Task: estimate the r²SCAN+rVV10 result for a surface Si atom (bonded to Si and 2 Ge, and to N of the adsorbate; 0.6 Å below the adsorbate-free surface's top heavy atom) beside intact adsorbed Hf(NMe2)4 on bare Si0.5Ge0.5(100) slab with surface dimers buckled in a p(2 × 2) pattern (at a coverage of 0.82/nm²) (remark: one random arrangement of the alloy; a bond of the surface opens).
Answer: length of the Si–Si bond 2.34 Å, shortest Si-Ge bond distance 2.41 Å, longest Si–Ge bond 2.46 Å and Si(surface)-N(adsorbate) bond distance 1.86 Å